Simulation summary

We ran r2SCAN on SrMg3Sn2 in C2/m, No. 12 and found that its strontium 4d density of states at the Fermi energy per eV per strontium atom is 0.24, its tin 5s density of states at the Fermi energy per eV per tin atom is 0.013 and its tin 5p density of states at the Fermi energy per eV per tin atom is 0.53.
We ran r2SCAN+rVV10 shifted to the HSE06 gap on Cs3Cd2Br2Cl5 in I4/mmm, No. 139 and found that its long-wavelength refractive index is 1.77, its clamped-ion dielectric permittivity ε(∞) is 3.14, its n at 589 nm is 1.81, its long-wavelength Δn is 0.021, its birefringence Δn at 589 nm is 0.024 and its Abbe number (ν_d) is 31.
We ran r2SCAN+rVV10 shifted to the HSE06 gap on RbNa2NpCl6 in R3, No. 146 and found that its ordinary-ray index of refraction at a wavelength of 589 nm is 1.64 and its refractive index along the c axis at 589 nm is 1.65.
When NiSnF6 in C2/m is calculated with r2SCAN+U shifted to the HSE06 gap, the long-wavelength refractive index is 1.47, the clamped-ion dielectric permittivity ε(∞) is 2.16, the n at 589 nm is 1.48, the long-wavelength Δn is 0.001, the birefringence Δn at 589 nm is 0.002 and the Abbe number (ν_d) is 64.